DFT results

The reaction Hf(NEtMe)4 → HfC12H32N4(H)* (in which the surface's O-H bond parts, with what it took from the surface in brackets; Hf(NEtMe)4 = tetrakis(ethylmethylamido)hafnium) at a full inhibitor layer of butylphosphonic acid (bound by BuPO3H2 + OH* → PC4H10O3* + H2O; 3.3 per nm²), less one molecule per cell, on amorphous HfO2 surface bearing 6.7 OH groups per nm² (lateral cell area: 1.19 nm²) was studied in r2SCAN+rVV10 (remark: not checked against measurements; one patch of a glass that a learned potential made), where its reaction energy (from the separated reactants to the adsorbed products) equals -1.97 eV.
the reaction CuI* + Al* → AlI* + Cu* on Cu(111) was studied in r2SCAN+rVV10//rev-vdW-DF2 (remark: this method puts whole depositions too far uphill), where its reaction energy (each species adsorbed separately) equals -0.10 eV.
a stack of amorphous Al2O3 on bixbyite In2O3(001) (heterointerface 2) was studied in HSE06 (remark: one small model of the interface; this method missed its lab check), where its valence band offset (VBM of bixbyite In2O3 less that of amorphous Al2O3) equals -0.47 eV and its conduction band offset (CBM of amorphous Al2O3 less that of bixbyite In2O3) equals 3.30 eV.
Within r2SCAN+rVV10, one H2O molecule in densified amorphous SiO2 (at one cell's bottleneck, in a ring of 10 Si and 10 O atoms, centred 1.53 Å from the nearest atom of the undisturbed glass, closest contact H to O 1.48 Å, at the transition state) (remark: the glass is a bond-switching model; a lower path may be missing) is found to have a harmonic wavenumber of the guest with the glass held still (7th highest mode) of 530 cm-1 and a harmonic wavenumber of the guest with the glass held still (8th highest mode) of 380 cm-1.
Within r2SCAN, monoclinic (P21/c) ZrO2 with Sc on 3.12% of the cation sites and F on 1.56% of the anion sites (stress-free, one quasi-random Zr31ScO63F cell) (remark: not checked against measurements) is found to have a shortest edge of the pseudocubic cell of 5.157 Å, a middle edge of the pseudocubic cell of 5.216 Å and a longest edge of the pseudocubic cell of 5.336 Å.
Within r2SCAN + T-matrix and Boltzmann transport, the Cu interstitial (Cu(i)) in 4H-carborundum (4H polytype, +1 charge state, defect concentration 1×10²⁰ cm⁻³, free-carrier scattering neglected, directionally averaged) (remark: this method missed its lab check on dopants that give free carriers; the defect's scattering is probably a little low) is found to have a lattice thermal conductivity at 200 K of 296 W/(m K), a lattice thermal conductivity at 400 K of 137 W/(m K) and a lattice thermal conductivity at 600 K of 93.4 W/(m K).
An ordered monolayer of the sulfonic acid C18H38O3S (R-SO3H → RSO3* + H*, R = octadecyl, H* on a surface anion) on alpha-phase Al2O3 with a clean exposed (0001) plane (2.56 molecules/nm², 1 per cell) was studied in rev-vdW-DF2 (remark: this kind of calculation missed its lab check; such changes were mostly too negative), where its change in work function on coating (the step in the vacuum level, with no band bending) equals -0.27 eV.
Within r2SCAN, an O atom (bonded to 1 In, 1 Ga and 1 Zn; 2.94 Å from the defect) at interstitial H (charge -1; as H on metal; nearest metals Zn at 1.7 Å, In at 1.9 Å, Ga at 2.9 Å, Zn at 3.4 Å and Zn at 3.5 Å) in amorphous indium gallium zinc oxide with an atomic ratio of In:Ga:Zn = 1:1:2 (remark: not checked against measurements; a learned potential made the glass; usually not the lowest form at this charge; without the cell's charged background, about 0.2 eV higher per unit of positive charge; with the core hole its sign may differ) is found to have an initial-state O 1s binding-energy shift (relative to its element's mean in the defect-free film) of -0.13 eV and an initial-state O 1s binding-energy shift (relative to the same atom without the defect) of 0.24 eV.
Within r2SCAN+rVV10, sphalerite-type GaN with Y occupying 16.7% of the cation sublattice (fully relaxed, single Ga40Y8N48 SQS) (remark: not checked against measurements) is found to have an energy relative to the wurtzite phase of 48.0 meV per formula unit.
A C atom (bonded to H and 2 C; one of 4 alike) of intact adsorbed benzotriazole on Ir(111), with a quarter layer of O in fcc hollows (2×2) (coverage 0.98 per nm²) was studied in PBEsol ΔSCF on r2SCAN+rVV10 geometries (remark: not checked against measurements; a charge-transfer final state, so the main line may lie higher), where its core-level C 1s binding-energy shift (relative to C bonded to H and 2 C in gaseous benzotriazole, 1.38 and 1.40 Å from its heavy neighbours, after adding the adsorbate-free surface's work function) equals -0.47 eV.
Within transition-state theory on rev-vdW-DF2//r2SCAN+rVV10, the reaction [C5H14NSi]* + Mo(MeCp)(CO)2(NO) → MeCp* + [C5H14NSi]Mo(CO)2(NO)* (Mo(MeCp)(CO)2(NO) = dicarbonyl(methylcyclopentadienyl)(nitrosyl)molybdenum) at a full inhibitor layer of (dimethylamino)trimethylsilane (bound by SiMe3(NMe2) → SiC5H14N* + ½ H2; 2.0 per nm²) on pristine Mo(110) (1.54 nm² periodic slab, gas held at 10 Pa) (remark: not checked against measurements; from a constrained structure, not a true saddle; the product can fall back, so it assumes a further step that takes 1 s; with estimated vibrations) is found to have a log10 of the net rate per site in s⁻¹, ignoring competing reactions (150 °C) of -30.5, a log10 of the net rate per site in s⁻¹, ignoring competing reactions (250 °C) of -28.1 and a log10 of the net rate per site in s⁻¹, ignoring competing reactions (350 °C) of -26.4.
The model's 6 O atoms bonded to three Hf in the amorphous Hf0.5Zr0.5O2 in a stack of amorphous Hf0.5Zr0.5O2 on an amorphous SiO2 substrate was studied in PBEsol on HSE06 geometries (remark: atoms' shifts narrowly missed their lab check; one small model of the interface), where its mean initial-state O 1s binding-energy shift (relative to the mean line inside the amorphous Hf0.5Zr0.5O2) equals -0.11 eV, its lowest initial-state O 1s binding-energy shift (relative to the mean line inside the amorphous Hf0.5Zr0.5O2) equals -0.45 eV and its highest initial-state O 1s binding-energy shift (relative to the mean line inside the amorphous Hf0.5Zr0.5O2) equals 0.09 eV.
Within HSE06, a Ga dangling bond (backed by three As) near the interface of Al2O3 on In0.5Ga0.5As(110) (1.1 Å into the In0.5Ga0.5As from interface 1, the upper (110) face of In0.5Ga0.5As against Al2O3) (remark: one site in one model; one charge is only metastable; a charge may be bound only by the small cell; this method failed its lab check on Si and SiC) is found to have a transition level above valence band of In0.5Ga0.5As (+1/-1) of 0.93 eV, a transition level below conduction band of In0.5Ga0.5As (+1/-1) of -0.41 eV, a transition level above valence band of amorphous Al2O3 (+1/-1) of 5.02 eV, a transition level below conduction band of amorphous Al2O3 (+1/-1) of 0.41 eV, a transition level above valence band of In0.5Ga0.5As (0/-1) of 0.83 eV and a transition level below conduction band of In0.5Ga0.5As (0/-1) of -0.31 eV.
A Sr substitutional on Si (Sr(Si)) in alpha-trisilicon tetranitride (6c Wyckoff site, 4 N neighbors, mean distance 1.74 Å) was studied in DD-RSH-CAM, where its transition level above valence band (+1/0) equals 1.23 eV and its transition level below conduction band (+1/0) equals 6.02 eV.
An O atom (bonded to 1 In, 1 Ga and 1 Zn; 3.09 Å from the defect) at an O vacancy holding one H (charge +1; as H on metal; the missing O was bonded to 2 In and 2 Zn; nearest metals Zn at 1.9 Å, In at 2.0 Å, In at 2.4 Å, Zn at 2.5 Å and Zn at 3.8 Å) in non-crystalline InGaZnO4 was studied in r2SCAN (remark: not checked against measurements; a learned potential made the glass; without the cell's charged background, about 0.2 eV higher per unit of positive charge; with the core hole its sign may differ), where its initial-state O 1s binding-energy shift (relative to its element's mean in the defect-free film) equals -0.14 eV and its initial-state O 1s binding-energy shift (relative to the same atom without the defect) equals 0.19 eV.
an individual Ti atom on the (0001) surface of Ru was studied in transition-state theory on PBEsol with r2SCAN+rVV10's prefactor (remark: the same calculation in r2SCAN+rVV10 missed its lab check on barriers), where its rate per path of hopping in the easiest direction (25 °C) equals 1.1e+06 s⁻¹, its rate per path of hopping in the easiest direction (100 °C) equals 2.3e+07 s⁻¹, its rate per path of hopping in the easiest direction (250 °C) equals 7e+08 s⁻¹ and its rate per path of hopping in the easiest direction (400 °C) equals 4.7e+09 s⁻¹.
the (103) twin boundary in MnP-type NiSi was studied in RPBE (remark: not checked against measurements; a lower structure may exist; the cut leaves faces that lie above the crystal's plain ones), where its work of separation equals 3.03 J/m².
Within PBE0-D3(BJ)/SMD//B3LYP-D4, the aqueous cleavage of the Ga-N bond of Ga(OH)2(H2O)-NHGa(OH)2(H2O) (a cluster model of GaN) by HF with H3O⁺ (3 further explicit waters, etchant at 1 mol/L, its parts already together, a path on which the metal first binds the new group) (remark: this method missed its lab check; the change with temperature is unreliable; the metal has fewer neighbors than in many solids, so may react far more easily than its film; the metal may hold too few waters; ωB97M-V's barriers on metals are below measured ones; forms with a further bridge, which can be much lower, were left out) is found to have a log10 of the Eyring rate per bond in s⁻¹ (80 °C, 1 mol/L of preassociated etchant) of 2.0.
the gas-phase dissociative ionization e⁻ + GaCl2(SMe) → GaCl(SMe)⁺ + Cl + 2 e⁻ was studied in B2GP-PLYP-D3(BJ)//ωB97X-D3(BJ) (remark: not checked against measurements), where its thermochemical threshold energy at 0 K equals 11.54 eV.
A self-supporting film (orientation (11-20), thickness 1.1 nm) of osmium (Os) in No. 194 (8 ML thick) was studied in RPBE on rescaled r2SCAN geometries (remark: not checked against measurements; the relaxation wasn't fully converged), where its excess energy over the bulk crystal (0 K) equals 0.629 eV/atom and its excess energy per nominal surface area (0 K) equals 3.87 J/m².
the reaction Si(SiH3)2(OH)-SiH3 + H2O (Si-Si cleavage, aqueous, Si cluster model) (associative reaction in pure water with 3 more waters included explicitly) was studied in ωB97M-V/SMD//B3LYP-D4 (remark: this method missed its lab check), where its Gibbs energy barrier at 25 °C (largest rise from the reactants or any minimum reached first) equals 105.1 kJ/mol and its log10 of the Eyring rate per bond in s⁻¹ (25 °C, in pure water) equals -5.6.
Within ωB97X-D3(BJ), gaseous Nb(SiH3)F4⁺ (doublet, rearranged, cation of: tetrafluoro(silyl)niobium) is found to have a Hirshfeld charge on the Nb atom of 1.19 e, a least positive Hirshfeld charge on one F atom of -0.18 e, a most positive Hirshfeld charge on one F atom of -0.12 e, a Hirshfeld spin population on the Nb atom of 0.88 and a Hirshfeld spin population on each F atom of 0.03.
Within r2SCAN with half a core hole, an O atom (neighbours Ga at 1.93 Å (which has 5 O), Zn at 1.98 Å (5 O), Zn at 2.00 Å (4 O), In at 2.13 Å (6 O)) in amorphous indium gallium zinc oxide with an atomic ratio of In:Ga:Zn = 2:1:2 (melt-quench model no. 2, without defects, 1 eV smearing, energy calibration from the experimental ZnO peak position) (remark: not checked against measurements; a learned potential made the glass) is found to have a peak cross-section of the O K-edge absorption (1st of 3 peaks) of 1.12 Mb, a peak cross-section of the O K-edge absorption (2nd of 3 peaks) of 0.91 Mb and a peak cross-section of the O K-edge absorption (3rd of 3 peaks) of 0.90 Mb.
Within RPBE ΔSCF on r2SCAN+rVV10 geometries, a Br atom (bonded to Al and 2 Ni of the surface) of reacted HBr (split into Br (on Al and Ni) and H (on Ni)) on clean NiAl(110) (θ = 1.08 nm⁻²) (remark: not checked against measurements; other products may be lower) is found to have a core-level Br 3d5/2 binding-energy shift (relative to Br bonded to H in gaseous HBr, after adding the adsorbate-free surface's work function) of -3.45 eV.
charge-compensated Y-doped tetragonal Hf0.5Zr0.5O2 (P42/nmc) with Y on 6.25% of cation sites and vacancies on 1.56% of O sites (fully relaxed, single Hf15Zr15Y2O63 SQS) was studied in r2SCAN+rVV10 (remark: not checked against measurements), where its mean optical permittivity equals 4.88.
the reaction NH3* + I* → NH2* + HI* on Si-terminated ZrSi2(021) (axes c < a < b) was studied in r2SCAN+rVV10//rev-vdW-DF2 (remark: not checked against measurements), where its reaction energy (each species adsorbed separately) equals 0.96 eV.
V_O–N complex near the a-Al2O3/a-InGa3Zn2O8 interface (2.6 Å from interface 1 on the amorphous InGa3Zn2O8 side) was studied in r2SCAN (remark: one site in one model; shallow levels aren't counted), where its stable charge with the Fermi level at the VBM of amorphous InGa3Zn2O8 equals 1 e and its stable charge with the Fermi level at the CBM of amorphous InGa3Zn2O8 equals -1 e.
Within HSE06, S-substitutional Si in freestanding ML 1T-HfS2 (remark: such values missed their lab check) is found to have a transition level above valence band (0/-1) of 1.77 eV, a transition level below conduction band (0/-1) of 0.42 eV, a transition level relative to the vacuum level (0/-1) of -5.29 eV, a transition level above valence band (+2/0) of 1.53 eV, a transition level below conduction band (+2/0) of 0.66 eV and a transition level relative to the vacuum level (+2/0) of -5.53 eV.
Within ωB97M-V//ωB97X-D3(BJ), gaseous TiF(OH)2⁺ (cation of: fluorodihydroxotitanium) is found to have a ground-state spin multiplicity of 1.
Within a collision-limit estimate on r2SCAN-D4//PBE0-D3(BJ), the gas-phase reaction LuI3 → LuI2 + I (remark: not checked against measurements) is found to have a log10 of an upper bound on the high-pressure rate constant in s⁻¹ (200 °C) of -23.7, a log10 of an upper bound on the high-pressure rate constant in s⁻¹ (300 °C) of -16.6 and a log10 of an upper bound on the high-pressure rate constant in s⁻¹ (400 °C) of -11.6.
Within HSE06, a C atom (bonded to 1 C at 1.37 Å and 2 Si at 1.78 Å; bonded to the added C; 7.3 Å into the 4H-SiC from the interface) at interstitial C (charge 0; spin moment 2 μB; 6.4 Å into the 4H-SiC from the interface) in a stack of SiO2 on 4H-SiC(11-20) (remark: one small model of the interface) is found to have an intrinsic-atomic-orbital (IAO) charge of C (ground state) of -0.64 e.
Within r2SCAN on r2SCAN+rVV10 geometries, an unsupported (-111) nanosheet comprising 8 cationic layers of m-ZrO2 (P21/c) (2 F in place of one O, substitution density 4 per 44 Å² on each surface) (remark: not checked against measurements) is found to have a surface energy (mean of both faces, relative to the crystal and free HF and H2O at 0 K) of -1.28 J/m2, an energy relative to the bulk monoclinic (P21/c) phase and free HF and H2O at 0 K of -221.2 meV per cation, an energy change from the bare film (per O replaced by 2 F, taking up HF and giving off H2O, negative if favorable) of -1.673 eV and a magnitude of the difference between its faces' vacuum levels of 0.00 eV.